{"compound": "CsSn2Br5", "space_group": "I4/mcm, no. 140", "method": "r2SCAN", "mass per unit volume [g cm⁻³]": 4.44, "energy relative to competing phases [meV/atom]": -16, "energy of cohesion [eV per atom]": 2.91}
{"compound": "RbNaI2", "space_group": "R-3m", "method": "r2SCAN", "electronic part of the relative permittivity at the r²SCAN level": 2.96}
{"compound": "RuBe2", "space_group": "Fd-3m, no. 227", "method": "r2SCAN", "formation energy per atom [eV per atom]": -0.36}
{"compound": "ScGa2Al3", "space_group": "P4/mmm, no. 123", "method": "PBEsol", "formation energy per atom [eV per atom]": -0.33}
{"compound": "rutile GeO2", "method": "r2SCAN", "electron DOS mass [m_e]": 0.27, "minimum directional electron effective mass [m_e]": 0.23, "electron effective mass in the heaviest direction [m_e]": 0.30, "splitting between the lowest and next conduction bands at the conduction band minimum [eV]": 4.17, "hole density-of-states effective mass [m_e]": 1.37, "hole effective mass in the lightest direction [m_e]": 1.23}
{"compound": "La2CBr", "space_group": "P63/mmc, no. 194", "method": "r2SCAN", "theoretical VBM–CBM gap [eV]": 0.00}
{"compound": "Tl3PO4", "space_group": "Imm2, no. 44", "method": "r²SCAN+rVV10", "formation energy per atom [eV per atom]": -1.66}
{"compound": "MgCu2Si", "space_group": "P63/mmc", "method": "r²SCAN, for the best-conducting or the mean polarisation", "remark": "above a zero of ε1 at 1.78 eV that is too damped to count", "energy of the first plasmon for the polarisation of highest conductivity or averaged over polarisations [eV]": 16.61}
{"compound": "Ho3ScNb4C8", "space_group": "R-3m, no. 166", "method": "r2SCAN", "formation energy per atom [eV per atom]": -0.63}
{"compound": "Zr2NbIn", "space_group": "P4/mmm", "method": "r2SCAN", "average volume per atom [Å3/atom]": 21.3}
{"compound": "Y5Ru2", "space_group": "C2/c, no. 15", "method": "r2SCAN", "r.m.s. velocity on the Fermi surface [10⁵ m/s]": 2.02, "intermediate plasma frequency ω_p normalized to the smallest ω_p": 1.2}
{"compound": "K2TiOF4", "space_group": "P4mm, no. 99", "method": "r2SCAN", "clamped-ion dielectric permittivity ε(∞)": 2.39}
{"compound": "KHf3Bi5", "space_group": "P63/mcm, no. 193", "method": "r²SCAN+rVV10", "average volume per atom [Å3/atom]": 26.1}
{"compound": "CsPbF3", "space_group": "Amm2, no. 38", "method": "r²SCAN+rVV10", "formation energy per atom [eV per atom]": -2.73}
{"compound": "ZnSi5P4", "space_group": "I4/m, no. 87", "system": "wavelength: 532, thickness: 10", "method": "PBEsol, from the optical spectrum", "ω_p,intra [eV]": 6.30}
{"compound": "GdMnNiB6", "space_group": "Imm2, no. 44", "method": "r2SCAN", "average volume per atom [Å3/atom]": 9.1}